DFT results

[r2SCAN+rVV10] isolated Ru atom adsorbed on Mo(110) covered by two pseudomorphic Nb overlayers (remark: the added element's arrangement is assumed): distance to the nearest Nb atom (at its lowest site) = 2.40 Å, height above the clean surface's outermost atom (at its lowest site) = 1.75 Å, Bader charge (at its lowest site) = -0.88 e, magnitude of its Hirshfeld spin moment (at its lowest site) = 0.00 μB
[r2SCAN+rVV10] a single W adatom on one layer of pseudomorphic Nb on Ta(110) (remark: the added element's arrangement is assumed): distance to the nearest Nb atom (at its lowest site) = 2.43 Å, height above the clean surface's outermost atom (at its lowest site) = 1.64 Å, Bader charge (at its lowest site) = -0.65 e, magnitude of its Hirshfeld spin moment (at its lowest site) = 0.00 μB